Calculated properties

| Formula | System | Functional | Remark | Energy of the substitutional H above the most stable state of H there [eV] | Energy of the interstitial H above the most stable state of H there [eV] |
|---|---|---|---|---|---|
| diffusion of hydrogen in bulk iridium | - | r2SCAN+rVV10 | the same calculation in r2SCAN missed its lab check | 0.84 | 0.00 |
| diffusion of H along the Rh(111)–TaN(0001) coincidence boundary, with N-terminated WC-type TaN | 16:13 lattice match, 13.9° rotation, strains of 1.5% and 1.5% in TaN | PBEsol | the same calculation in r2SCAN missed its lab check; an idealized interface | 0.06 | 0.00 |